1. TiSi2O6 with an amorphous structure, one CH4 molecule: transition-state theory on PBE0-D3(BJ) on r2SCAN+rVV10 geometries (remark: not checked against measurements; a learned potential made the glass; uncertain by an order of magnitude or more; a real film may be far more permeable; in some cells a lower path may be missing) log₁₀[P/(mol m⁻¹ s⁻¹ Pa⁻¹)] for the dilute gas at 25 °C, 5-cell median -47.7, log₁₀[P/(mol m⁻¹ s⁻¹ Pa⁻¹)] for the dilute gas at 200 °C, 5-cell median -35.7, log₁₀[P/(mol m⁻¹ s⁻¹ Pa⁻¹)] for the dilute gas at 400 °C, 5-cell median -29.6, log₁₀[P/(mol m⁻¹ s⁻¹ Pa⁻¹)] for the dilute gas at 900 °C, 5-cell median -23.3
2. As2Se3 with an amorphous structure, one CH4 molecule, at one cell's bottleneck, centred 2.14 Å from the nearest atom of the undisturbed glass, closest contact H to As 2.55 Å: transition-state theory on r2SCAN+rVV10 (remark: not checked against measurements; a learned potential made the glass; one of the path's saddles is unconfirmed, so the barrier may be too low; a lower path may be missing; uncertain by an order of magnitude or more; a real film may be far more permeable) decadic logarithm of the gas permeability coefficient in mol·m⁻¹·s⁻¹·Pa⁻¹ for that cell at infinite dilution and 25 °C -30.4, decadic logarithm of the gas permeability coefficient in mol·m⁻¹·s⁻¹·Pa⁻¹ for that cell at infinite dilution and 200 °C -24.5, decadic logarithm of the gas permeability coefficient in mol·m⁻¹·s⁻¹·Pa⁻¹ for that cell at infinite dilution and 400 °C -21.4
3. GeSe2 with an amorphous structure, one CO molecule: transition-state theory on PBE0-D3(BJ) on r2SCAN+rVV10 geometries (remark: not checked against measurements; a learned potential made the glass; uncertain by an order of magnitude or more; a real film may be far more permeable; in some cells a lower path may be missing, or one of the path's saddles is unconfirmed, so the barrier may be too low, or what the saddle joins is unconfirmed, or the top is approximate, as no saddle converged) log₁₀[P/(mol m⁻¹ s⁻¹ Pa⁻¹)] for the dilute gas at 25 °C, 5-cell median -23.9, log₁₀[P/(mol m⁻¹ s⁻¹ Pa⁻¹)] for the dilute gas at 200 °C, 5-cell median -20.6, log₁₀[P/(mol m⁻¹ s⁻¹ Pa⁻¹)] for the dilute gas at 400 °C, 5-cell median -18.8
4. amorphous LaAlO3, one H2O molecule: transition-state theory on r2SCAN+rVV10 (remark: not checked against measurements; a learned potential made the glass; for the intact gas, which may also react with the glass; may be too low, as a cell with no path isn't counted; uncertain by an order of magnitude or more; a real film may be far more permeable; in some cells the gas reacts beyond the saddle, or one of the path's saddles is unconfirmed, so the barrier may be too low, or a lower path may be missing) log10 permeability, mol m⁻¹ s⁻¹ Pa⁻¹, dilute gas, 200 °C, one-cell median -33.2, log10 permeability, mol m⁻¹ s⁻¹ Pa⁻¹, dilute gas, 400 °C, one-cell median -28.3
5. GeO2 with an amorphous structure, one H2O molecule, at one cell's bottleneck, centred 2.72 Å from the nearest atom of the undisturbed glass, closest contact H to O 1.99 Å: transition-state theory on r2SCAN+rVV10 (remark: not checked against measurements; a learned potential made the glass; what the saddle joins is unconfirmed; one of the path's saddles is unconfirmed, so the barrier may be too low; a lower path may be missing; uncertain by an order of magnitude or more; a real film may be far more permeable) decadic logarithm of the gas permeability coefficient in mol·m⁻¹·s⁻¹·Pa⁻¹ for that cell at infinite dilution and 200 °C -12.0, decadic logarithm of the gas permeability coefficient in mol·m⁻¹·s⁻¹·Pa⁻¹ for that cell at infinite dilution and 400 °C -12.6
6. amorphous GeS2, one H2O molecule: transition-state theory on r2SCAN+rVV10 (remark: not checked against measurements; a learned potential made the glass; may hold only below about 10^3 Pa; uncertain by an order of magnitude or more; a real film may be far more permeable; in some cells a lower path may be missing, or what the saddle joins is unconfirmed, or the barrier is only a lower bound for its path, or one of the path's saddles is unconfirmed, so the barrier may be too low, or the top is approximate, as no saddle converged) log₁₀[P/(mol m⁻¹ s⁻¹ Pa⁻¹)] for the dilute gas at 25 °C, 5-cell median -14.8
7. SiBCN glass (H atomic fraction 8%, model stoichiometry Si28B24N54C8H10), one Xe atom, at one cell's bottleneck, centred 1.73 Å from the nearest atom of the undisturbed glass, closest contact Xe to H 2.35 Å: transition-state theory on r2SCAN+rVV10 (remark: not checked against measurements; the glass is a bond-switching model; bonds of the glass change; what the saddle joins is unconfirmed; a structure isn't fully relaxed; the barrier is only a lower bound for its path; one of the path's saddles is unconfirmed, so the barrier may be too low; uncertain by an order of magnitude or more; a real film may be far more permeable) decadic logarithm of the gas permeability coefficient in mol·m⁻¹·s⁻¹·Pa⁻¹ for that cell at infinite dilution and 25 °C -118.8, decadic logarithm of the gas permeability coefficient in mol·m⁻¹·s⁻¹·Pa⁻¹ for that cell at infinite dilution and 200 °C -80.2, decadic logarithm of the gas permeability coefficient in mol·m⁻¹·s⁻¹·Pa⁻¹ for that cell at infinite dilution and 400 °C -60.7
8. borosilicate glass with four B to 15 Si (modelled as Si30B8O72), one CO2 molecule, at one cell's bottleneck, in a ring of 8 Si, 2 B and 10 O atoms, centred 1.78 Å from the nearest atom of the undisturbed glass, closest contact C to O 2.39 Å: transition-state theory on r2SCAN+rVV10 (remark: not checked against measurements; the glass is a bond-switching model; uncertain by an order of magnitude or more; a real film may be far more permeable) decadic logarithm of the gas permeability coefficient in mol·m⁻¹·s⁻¹·Pa⁻¹ for that cell at infinite dilution and 200 °C -26.1, decadic logarithm of the gas permeability coefficient in mol·m⁻¹·s⁻¹·Pa⁻¹ for that cell at infinite dilution and 400 °C -23.0, decadic logarithm of the gas permeability coefficient in mol·m⁻¹·s⁻¹·Pa⁻¹ for that cell at infinite dilution and 900 °C -19.7
9. SiOₓ (amorphous, x = 1.75, cell formula Si40O70), one NH3 molecule: transition-state theory on r2SCAN+rVV10 (remark: not checked against measurements; the glass is a bond-switching model; may hold only below about 10^3 Pa; uncertain by an order of magnitude or more; a real film may be far more permeable; in some cells a lower path may be missing) log₁₀[P/(mol m⁻¹ s⁻¹ Pa⁻¹)] for the dilute gas at 25 °C, 5-cell median -25.3
10. porous organosilicate glass (SiCOH) with two methyl groups to three Si (modelled as Si27C18O45H54), one NO molecule, at one cell's bottleneck, centred 2.87 Å from the nearest atom of the undisturbed glass, closest contact O to H 2.82 Å: transition-state theory on r2SCAN+rVV10 (remark: not checked against measurements; the glass is a bond-switching model; the search can miss sites where the gas takes an electron or reacts; a lower path may be missing; the top is approximate, as no saddle converged; uncertain by an order of magnitude or more; a real film may be far more permeable) decadic logarithm of the gas permeability coefficient in mol·m⁻¹·s⁻¹·Pa⁻¹ for that cell at infinite dilution and 25 °C -10.8, decadic logarithm of the gas permeability coefficient in mol·m⁻¹·s⁻¹·Pa⁻¹ for that cell at infinite dilution and 200 °C -11.4, decadic logarithm of the gas permeability coefficient in mol·m⁻¹·s⁻¹·Pa⁻¹ for that cell at infinite dilution and 400 °C -11.6